| Formula | System | Method | Remark | Length of the Cl–Al bond formed in the reaction, in the product geometry [Å] |
|---|---|---|---|---|
| a-Al₂O₃ surface, F surface density 7.2 nm⁻² | ligand transfer F* + SiCl2(CH3)2 → Cl* + SiFCl(CH3)2, which hands Cl to a top Al atom (originally bonded to 2 O and 2 F), surface area of 1.11 nm² per cell | r2SCAN+rVV10 | one patch of a glass that a learned potential made; the surface is metastable, as it has a lower form | 2.08 |